Computed values

Si: silicon with 2 C and 1 H added, and 2 Si removed, in charge state +1, structure d29204 by PBEsol -> energy relative to the initial configuration -2.17 eV
m-HfO₂ with 1 F and 2 H added and 1 O removed (q = +1, structure 362082) by PBEsol -> energy relative to the initial configuration -0.62 eV